Simulation summary

formula & symmetry & functional & result \\
\hline
Ni$_{3}$Ca$_{2}$ & Immm, #71 & r2SCAN meta-GGA & 3d-projected electron count per Ni site in the occupied bands 9.0; centroid of the occupied Ni 3d PDOS (E$_{F}$ = 0) -1.61 eV \\
C27H29NO6S & P1 & r2SCAN+rVV10 & 2p-projected electron count per N site in the occupied bands 3.8; N 2p-band center vs. VBM (occupied states) -3.78 eV; 3p-projected electron count per S site in the occupied bands 1.7; S 3p-band center vs. VBM (occupied states) -7.14 eV \\
CuTl$_{2}$AsO$_{4}$ & P2$_{1}$/c, #14 & r2SCAN meta-GGA & 4s-projected electron count per As site in the occupied bands 0.6; As 4s-band center vs. VBM (occupied states) -10.00 eV; 4p-projected electron count per As site in the occupied bands 1.2; As 4p-band center vs. VBM (occupied states) -6.48 eV; 2p-projected electron count per O site in the occupied bands 5.0; O 2p-band center vs. VBM (occupied states) -4.36 eV \\
Cd$_{2}$NaKBr$_{6}$ & R3, #146 & r2SCAN+rVV10 & 3p-projected electron count per K site in the occupied bands 6.0; K 3p-band center vs. VBM (occupied states) -11.66 eV; 4d-projected electron count per Cd site in the occupied bands 10; Cd 4d-band center vs. VBM (occupied states) -7.06 eV; 4p-projected electron count per Br site in the occupied bands 5.7; Br 4p-band center vs. VBM (occupied states) -1.12 eV \\
HfZrIrPd & F-43m & r2SCAN meta-GGA & 4d-projected electron count per Pd site in the occupied bands 9.2; centroid of the occupied Pd 4d PDOS (E$_{F}$ = 0) -4.01 eV \\
SnGaIn$_{2}$Ag & P4/nmm, #129 & r2SCAN meta-GGA & 5p-projected electron count per Sn site in the occupied bands 2.3; centroid of the occupied Sn 5p PDOS (E$_{F}$ = 0) -3.36 eV \\
Al$_{5}$Ag$_{7}$Sr & Imm2, #44 & r2SCAN meta-GGA & 4d-projected electron count per Ag site in the occupied bands 9.8; centroid of the occupied Ag 4d PDOS (E$_{F}$ = 0) -5.42 eV; 3p-projected electron count per Al site in the occupied bands 2.7; centroid of the occupied Al 3p PDOS (E$_{F}$ = 0) -3.57 eV \\
Ag$_{2}$RbSbS$_{4}$ & P3$_{2}$21, #154 & r2SCAN+rVV10 & 4p-projected electron count per Rb site in the occupied bands 6.0; Rb 4p-band center vs. VBM (occupied states) -10.26 eV; 4d-projected electron count per Ag site in the occupied bands 9.8; Ag 4d-band center vs. VBM (occupied states) -3.14 eV; 5s-projected electron count per Sb site in the occupied bands 1.4; Sb 5s-band center vs. VBM (occupied states) -11.07 eV \\